First-principles data

Compound & Case & Functional & Remark & Energy of the molecule beside the bond before it reacts (relative to the free gas and the empty glass) [eV] \\
\hline
amorphous HfAl$_{2}$O$_{5}$ network & reaction Al-O + H2 → Al-H + H-O of one molecule with one Al-O bond, single reaction site picked for a low TS: breaking bond 1.66 Å, first shell of attacked Al 4 O, first shell of leaving O 2 Al, angle at leaving atom 139° & rev-vdW-DF2 on r²SCAN+rVV10 geometries & not checked against measurements; a learned potential made the glass; other bonds change too; the search is unsure in glasses with a metal & 0.59 \\